PBEsol run on rock-salt SrPo finished: static dielectric constant = 12.6
PBEsol run on B1 MgS finished: static dielectric constant = 14.6 [measured: static permittivity = 11 (rock salt)]
PBEsol run on Rb1 S1 Se2 Sn1 (space group #2) finished: static dielectric constant = 12.6
PBEsol run on Ag2 Ga2 Ge1 O6 (space group #12) (remark: doubtful) finished: static dielectric constant = 9.0
GAM run on Ag3 Na1 Se4 Zr1 (space group #215) finished: static dielectric constant = 7.7
PBEsol run on Cu2 Li1 S3 Se1 Ta1 (space group #8) finished: static dielectric constant = 5.8
PBEsol run on Ca2 O6 Pb1 Zr1 (space group #146) finished: static dielectric constant = 18.9
PBEsol run on Na2 Ni1 Se2 (space group #36) (remark: doubtful) finished: static dielectric constant = 14.7
PBEsol run on ZnSiO3 (space group Pnma) finished: static dielectric constant = 19.6
PBEsol run on ordered Mg0.25Zn0.75Se0.5Te0.25S0.25 (space group #8) (remark: doubtful) finished: static dielectric constant = 9.9
r2SCAN+D3(BJ)-ATM run on Sc2HfSiO7 (space group Cm) finished: static dielectric constant = 11.0
PBEsol run on O4 Si1 Sr2 (space group #70) finished: static dielectric constant = 8.6